Calculated properties

In2Al2P3As (R3m, #160), biaxial ε_∥ = -1.5%, (0001) plane by DFT (PBEsol) -> lowest optical phonon at the zone centre (negative if imaginary) 37.68 cm⁻¹
La4Pd3PtBi4 (P-43m) by DFT (PBEsol) -> lowest optical phonon at the zone centre (negative if imaginary) 66.31 cm⁻¹
Pt2CoAl3 (P4/mmm, #123), [110] axis strained uniaxially by +0.75% by r2SCAN meta-GGA -> lowest optical phonon at the zone centre (negative if imaginary) 51.29 cm⁻¹
ZrTaSi2 (P21/m) by HSE06 hybrid DFT -> lowest optical phonon at the zone centre (negative if imaginary) 100.4 cm⁻¹